Formula	Space group	Case	Theory	Remark	Result
Cr3Sn	Pm-3n	-	DFT-HSE06	-	density of states within about 0.2 eV of the Fermi level 0.483 states/eV per atom
Rh5Al3	Cmmm, no. 65	+0.5% (001) biaxial strain	DFT-PBEsol	-	density of states within about 0.2 eV of the Fermi level 0.641 states/eV per atom; energy relative to the unstrained cell 0.698 meV/atom; mean in-plane stress, positive in tension 1.734 GPa
InB3N2Sb2	Pmm2, no. 25	-	r²SCAN+rVV10	-	density of states within about 0.2 eV of the Fermi level 0.085 states/eV per atom
Ti4AlC2N3	R3m, no. 160	-	DFT-r2SCAN	-	density of states within about 0.2 eV of the Fermi level 0.290 states/eV per atom
CaPtGa6	P4/mmm, no. 123	-0.5% (001) biaxial strain	DFT-PBEsol	-	density of states within about 0.2 eV of the Fermi level 0.296 states/eV per atom; energy relative to the unstrained cell 0.290 meV/atom; mean in-plane stress, positive in tension -0.282 GPa
Ta3Au	Cmmm, no. 65	at 8 GPa	DFT-HSE06	-	density of states within about 0.2 eV of the Fermi level 0.580 states/eV per atom; mean Fermi velocity 5.049 10⁵ m/s; shear modulus (Hill average) 64.43 GPa; Young's modulus (Hill average) 177.1 GPa; Poisson's ratio (Hill average) 0.375; longitudinal speed of sound in a polycrystal 4.226 km/s
Sc2SbO2	I4/mmm, no. 139	-	DFT-HSE06	-	density of states within about 0.2 eV of the Fermi level 0.091 states/eV per atom
Ru2CoNi4	Imm2	-	DFT-r2SCAN	-	density of states within about 0.2 eV of the Fermi level 1.253 states/eV per atom; spin polarisation near the Fermi level -33.14 %; largest spin moment on one atom 1.903 μB
TiTa4Fe5	P4/mmm, no. 123	+2.4% (001) biaxial strain	DFT-r2SCAN	doubtful	density of states within about 0.2 eV of the Fermi level 0.635 states/eV per atom; spin polarisation near the Fermi level 55.89 %; largest spin moment on one atom 1.520 μB
MoWGe4	Cmmm	at 12 GPa	DFT-HSE06	-	density of states within about 0.2 eV of the Fermi level 0.069 states/eV per atom
α-Pt2Si	-	+3.6% (100) biaxial strain	SCAN+rVV10	-	density of states within about 0.2 eV of the Fermi level 0.244 states/eV per atom; mean Fermi velocity 11.49 10⁵ m/s; energy relative to the unstrained cell 28.01 meV/atom; mean in-plane stress, positive in tension 7.597 GPa
BaAg2As2	I4/mmm, no. 139	-	DFT (LDA)	-	density of states within about 0.2 eV of the Fermi level 0.390 states/eV per atom